First-principles data

## La₃LuO₄Cl₄ (space group I4mm, No. 107)
SevenNet-l3i5 (machine-learned potential) results
volume per atom: 19.2 Å^3/atom